First-principles data

compound	space group	system	theory	remark	result
cubic perovskite lead(II) zirconate	-	-	RPBE	doubtful	reciprocal of the direction-averaged inverse hole effective mass 1.796 m_0
BaHf₂O₆Sr	#123	under biaxial strain of -1.5% in the (001) plane	DFT-PBEsol	doubtful	elastic strain energy 8.708 meV/atom